DFT results

## InGaZnO4 (amorphous), O atom (of a hydroxyl; neighbours Zn at 1.96 Å (which has 5 O), Zn at 2.10 Å (4 O), In at 2.25 Å (5 O); H at 0.978 Å; 0.98 Å from the defect) at interstitial H (charge -1; as a hydroxyl; nearest metals Zn at 2.4 Å, In at 2.6 Å, In at 2.6 Å, Zn at 2.8 Å and In at 3.2 Å)
LAK ΔSCF on r²SCAN geometries results
remark: a learned potential made the glass; it may ionize in a larger cell; metals trap two of the electrons, and in HSE06 such forms are almost never as stable as charge +1; includes a lasting rearrangement of the glass; without the cell's charged background, about 0.2 eV higher per unit of positive charge
ΔEB(O 1s) with respect to the pristine-film O average: 1.43 eV